First-principles data

Q: What does r²SCAN on r²SCAN+rVV10 geometries give for a C atom (bonded to 3 H and C; C-C 1.51 Å) of intact adsorbed AlEt3 on pristine p(2×2)-reconstructed Si(100) with buckled dimers (adsorbate coverage of 0.85 per nm²) (remark: at best metastable, as a reacted form is lower)?
A: The ground-state Bader charge of C is 0.02 e, the net Bader charge of the core-ionized carbon atom, core-hole charge included is -1.07 e and the core-hole-induced increase in the adsorbate's Bader electron count (overestimates CT) is 0.22.

Task: estimate the HSE06 ΔSCF on r²SCAN+rVV10 geometries result for a Si atom (in C3H9Si; bonded to 3 C, and to O of the surface) of the adsorbed product of the step O-H* + SiMe3(NMe2) → O-SiMe3* + HNMe2 on amorphous InGaZnO₄ with 6.9 OH groups/nm² (adsorbate coverage of 0.86 per nm²) (remark: not checked against measurements; one small patch, and a learned potential made the glass; the surface is metastable, as it has a lower form; the product may have lower forms).
Answer: Si 2p3/2 core-level shift (CLS) referenced to Si with one N and 3 C neighbors in the free SiMe3(NMe2) molecule -0.65 eV

Q: What does r²SCAN+rVV10 give for anatase TiO₂ co-doped with 4 Mg and 8 Ta on Ti sites per 12 formula units (space group P1̄, lowest-energy configuration sampled, fully relaxed at zero pressure) (remark: not checked against measurements)?
A: The average length of the bonds to tantalum is 1.969 Å, the minimum bond length around Ta is 1.841 Å, the Ta effective coordination number is 5.7, the maximum Ta displacement from the ideal position is 0.14 Å, the average length of the bonds to magnesium is 2.063 Å and the minimum bond length around Mg is 1.974 Å.

Task: estimate the RPBE on r²SCAN+rVV10 geometries result for a zero-bias MIM junction of FE Hf₀.₅Zr₀.₅O₂(001) (Pca2_1) with Mo(110) on both sides (8 cation planes thick, ordered alloy, bcc Mo strained to fit the film, abrupt single-domain model, polarization counted from cubic fluorite, with W in place of all the outermost cations and 1 O added for each outermost cation at its top interface) (remark: not checked against measurements).
Answer: Φ_Bn(P↑) − Φ_Bn(P↓), averaged over both interfaces -0.29 eV and excess energy of the P↑ state over the P↓ state -0.24 J/m²

Q: What does RPBE give for Mo ad-cluster of 5 atoms on Ta(110) (lowest-energy geometry found, no chemical reaction with the support) (remark: the same calculation in r2SCAN+rVV10 missed its lab check)?
A: The E_b = [n E_adatom/slab − E_cluster/slab − (n − 1) E_slab]/n is 0.44 eV, the detachment energy of one atom to an isolated adatom is 0.43 eV, the excess energy per atom relative to the bulk metal is 0.52 eV, the binding energy per atom relative to free atoms (positive = bound) is 5.13 eV and the E_frag (3 + 2 atoms, fragments adsorbed) is 0.78 eV.

Task: estimate the ωB97X-D3(BJ) result for the gas-phase oxidative addition Ir(acac)(CO)2 + N2H4 → Ir(acac)(NH2)2(CO)2 (acac: acetylacetonate).
Answer: 298 K reaction entropy at 1 bar -154.4 J/(mol K) and reaction zero-point energy change ΔE_ZPE -3.4 kJ/mol

Q: What does r²SCAN+rVV10 give for R-stacked bilayer WSe₂ halfway between the AbA BcB and AbA CaC stackings (bottom-up stacking notation, uppercase anions, clamped-ion calculation with symmetric dual-gate doping and 300 K carriers) (remark: not checked against measurements)?
A: The ΔF_el relative to AbA BcB stacking (n_e = 3×10¹³ cm⁻²) is 14.24 meV per unit cell.

Q: What does optB88-vdW//rev-vdW-DF2 give for Al(CH₃CH(CH₂)CH₃)3* + TiI₄* → Al(CH₃CH(CH₂)CH₃)3I* + TiI₃* on the Al-terminated Al₃Ti(110) surface (remark: this method puts whole depositions too far uphill)?
A: The reaction energy with each species adsorbed separately is -0.07 eV.

Task: estimate the r²SCAN+rVV10 result for a C atom (bonded to 3 H and Ga; one of 2 alike) of intact adsorbed GaMe3 on am-Al₂O₃ with a surface F concentration of 7.2 at./nm² (adsorbate coverage of 0.90 per nm²) (remark: one small patch, and a learned potential made the glass; the surface is metastable, as it has a lower form; at best metastable, as a reacted form is lower; a bond of the surface opens).
Answer: C-H bond distance 1.09 Å, C-Ga bond distance 1.93 Å and z coordinate relative to the highest non-hydrogen atom of the slab without adsorbate 0.7 Å

Task: estimate the r²SCAN on r²SCAN+rVV10 geometries result for intact adsorbed BuNH2 on clean TiN(100) (adsorbate coverage of 0.86 per nm²).
Answer: Φ (with adsorbate) 2.07 eV

Q: What does r²SCAN-D4//ωB97X-D3(BJ) give for the gas-phase dissociative ionization e⁻ + Ga(OMe)2 → Ga(OMe) + OCH3⁺ (rearranged) + 2 e⁻ (remark: not checked against measurements)?
A: The 0 K thermochemical limit for the reaction is 8.99 eV.

Q: What does rev-vdW-DF2 give for MoBr_ads → Mo_ads + Br_ads on Mo₅Si₃(110), Si-terminated (remark: the barrier may be too low, as DFT didn't follow the whole path)?
A: The d(Mo–Br) at the transition state for the bond being cleaved is 3.49 Å, the magnitude of the TS imaginary frequency with the slab atoms held fixed is 28 1/cm, the net charge on the adsorbate at the saddle point (Bader partitioning) is -0.48 e and the zero-point energy contribution to the forward activation barrier is -0.01 eV.